Within PBEsol, ε-titanium hydride (I4/mmm, #139) (+3.38% [001]/[110] shear strain) is found to have an avg. NN distance rNN of 1.889 Å, a min. Ti–1NN distance of 1.889 Å and a distance from Ti to its farthest first-shell neighbor of 1.903 Å. LaMg (Pm-3m, #221) (at the lattice parameters of LaZn) was studied in r2SCAN, where its avg. NN distance rNN equals 3.250 Å and its average distance from the Mg site to its 8 nearest neighbors equals 3.250 Å. Within PBEsol, ruthenium aluminide (RuAl) (Pm-3m, #221) (at the lattice parameters of RuSi) is found to have an avg. NN distance rNN of 2.520 Å and an average distance from the Al site to its 8 nearest neighbors of 2.520 Å. GaAlN2 (R-3m) (+1.6% uniaxial strain along [0001], other dimensions held) was studied in PBEsol, where its avg. NN distance rNN equals 2.064 Å, its min. N–1NN distance equals 2.050 Å and its distance from N to its farthest first-shell neighbor equals 2.109 Å. ScAuO2 (P63/mmc, #194) was studied in PBEsol (remark: doubtful), where its avg. NN distance rNN equals 2.049 Å, its lattice parameter c equals 12.10 Å and its average distance from the Au site to its 2 nearest neighbors equals 2.029 Å. CrB-type niobium monoboride (+3.38% [010]/[001] shear strain) was studied in PBEsol, where its avg. NN distance rNN equals 2.115 Å, its min. B–1NN distance equals 1.846 Å and its distance from B to its farthest first-shell neighbor equals 1.912 Å. AlPN2 (P-4m2, #115) (at the lattice parameters of AlBN2) was studied in PBEsol, where its avg. NN distance rNN equals 1.702 Å and its average distance from the P site to its 4 nearest neighbors equals 1.683 Å. Within r2SCAN, cubic antiperovskite Na3OCl (+1.5% equibiaxial strain in (001), other strain components zero) is found to have an avg. NN distance rNN of 2.432 Å, a min. Na–1NN distance of 2.229 Å and a distance from Na to its farthest first-shell neighbor of 2.262 Å.